With DFT-r2SCAN, we obtain for GaHfSc$_2$C (P4/mmm) a density of electronic states at ε$_F$ of 0.36 per eV per atom. With DFT-r2SCAN, we obtain for ZnAu$_2$Ti (Fm$\bar{3}$m) a density of electronic states at ε$_F$ of 0.51 per eV per atom. Calculations on ZnPd$_3$Ba$_2$Ge$_4$ (P$\bar{4}$m2) with DFT-r2SCAN yield a density of electronic states at ε$_F$ of 0.49 per eV per atom. With DFT-r2SCAN, we obtain for RuSnSe (P2$_1$/c) a density of electronic states at ε$_F$ of 0.69 per eV per atom. Calculations on Ag$_2$Sr$_6$N (P2$_1$/c) with DFT-r2SCAN yield a density of electronic states at ε$_F$ of 0.59 per eV per atom. With DFT-r2SCAN, we obtain for Zn$_5$Ti$_4$Hf (P4/mmm) a density of electronic states at ε$_F$ of 0.25 per eV per atom. With DFT-r2SCAN, we obtain for ZnAuZr$_4$C$_2$ (P$\bar{6}$m2) a density of electronic states at ε$_F$ of 0.61 per eV per atom. With DFT-r2SCAN, we obtain for AuPtHf (P4/nmm) a density of electronic states at ε$_F$ of 0.29 per eV per atom. With DFT-r2SCAN, we obtain for Li2ScHfPd2In2 (P-4m2) a density of electronic states at ε$_F$ of 0.47 per eV per atom. Calculations on Co$_6$NbSc$_5$ (Immm) with DFT-r2SCAN yield a density of electronic states at ε$_F$ of 0.33 per eV per atom. Calculations on CuPd$_{14}$Sb (Amm2) with DFT-r2SCAN yield a density of electronic states at ε$_F$ of 1.15 per eV per atom. With DFT-r2SCAN, we obtain for Zn$_2$Au$_4$ZrY (P4/mmm) a density of electronic states at ε$_F$ of 0.48 per eV per atom. Calculations on MoTa$_2$Ti$_4$ (P$\bar{1}$) with DFT-r2SCAN yield a density of electronic states at ε$_F$ of 1.25 per eV per atom. Calculations on Al$_2$Rh$_3$Ta (P4/mmm) with DFT-r2SCAN yield a density of electronic states at ε$_F$ of 0.29 per eV per atom. Calculations on Ni$_4$Y$_3$B$_4$N$_3$ (I4/mmm) with DFT-r2SCAN yield a density of electronic states at ε$_F$ of 0.38 per eV per atom. With DFT-r2SCAN, we obtain for PbHgNa$_2$ (Cmcm) a density of electronic states at ε$_F$ of 0.22 per eV per atom. Calculations on Pd4InSi (Pnma) with DFT-r2SCAN yield a density of electronic states at ε$_F$ of 0.31 per eV per atom. Calculations on YTe5 (Cmcm) with r²SCAN+rVV10 yield a density of electronic states at ε$_F$ of 0.28 per eV per atom. Calculations on Rh2IrCu (P4/mmm) with DFT-r2SCAN yield a density of electronic states at ε$_F$ of 0.77 per eV per atom. Calculations on Sn$_4$Mg$_7$Ba$_3$ (C2/m) with DFT-r2SCAN yield a density of electronic states at ε$_F$ of 0.33 per eV per atom. Calculations on PdRhMo (I4mm) with DFT-r2SCAN yield a density of electronic states at ε$_F$ of 0.90 per eV per atom. Calculations on HfSiSe (hafnium silicon selenide) (P4/nmm) with DFT-r2SCAN yield a density of electronic states at ε$_F$ of 0.17 per eV per atom. Calculations on Ga$_8$In$_2$Zn (P4/mmm) with DFT-r2SCAN yield a density of electronic states at ε$_F$ of 0.37 per eV per atom. With DFT-r2SCAN, we obtain for Pd$_3$NiHf$_3$As$_4$ (Pm) a density of electronic states at ε$_F$ of 0.090 per eV per atom. Calculations on In$_2$Pt$_7$Ba$_3$ (R$\bar{3}$m) with DFT-r2SCAN yield a density of electronic states at ε$_F$ of 0.46 per eV per atom. Calculations on Ca2Fe2C3 (C2/m) with DFT-r2SCAN yield a density of electronic states at ε$_F$ of 0.31 per eV per atom. Calculations on Hf$_2$SbAs (R3m) with DFT-r2SCAN yield a density of electronic states at ε$_F$ of 0.065 per eV per atom. Calculations on Al$_4$Pt$_3$Y$_2$Ge (P$\bar{4}$m2) with DFT-r2SCAN yield a density of electronic states at ε$_F$ of 0.50 per eV per atom. Calculations on SrAu6In2Al2 (C2/m) with DFT-r2SCAN yield a density of electronic states at ε$_F$ of 0.33 per eV per atom. With DFT-r2SCAN, we obtain for Pt$_3$Co (P4/mmm) a density of electronic states at ε$_F$ of 0.77 per eV per atom. Calculations on Al$_5$Ir$_6$Hf (Immm) with DFT-r2SCAN yield a density of electronic states at ε$_F$ of 0.24 per eV per atom. Calculations on AlNbNi$_2$ (P6$_3$/mmc) with DFT-r2SCAN yield a density of electronic states at ε$_F$ of 0.51 per eV per atom.